Task: estimate the r²SCAN result for a Σ5 (210)[001] symmetric tilt boundary in fcc Cu containing interstitial H (30-site bicrystal (narrowest width 3.6 Å, GBs 12 Å apart) with one H per 0.14 nm² of GB, stretched normal to the GB plane at 0 K with the lateral cell vectors frozen, strain defined with respect to the clean GB cell's length).
Answer: distance between the Cu-H neighbours that the load stretches most (at 0% strain) 2.03 Å and maximum void radius (center to nearest nucleus) at 0% strain 2.0 Å